First-principles data

At the r2SCAN+rVV10 level, Na2CdSnSe2S2 (space group C2) shows an electric field gradient Vzz at Cd of -12.1 ×10²¹ V/m², a cadmium electric field gradient (EFG) asymmetry parameter of 0.46, an electric field gradient Vzz at Sn of 6.90 ×10²¹ V/m², a tin electric field gradient (EFG) asymmetry parameter of 0.38, an electric field gradient Vzz at Se of 32.9 ×10²¹ V/m² and a selenium electric field gradient (EFG) asymmetry parameter of 0.43.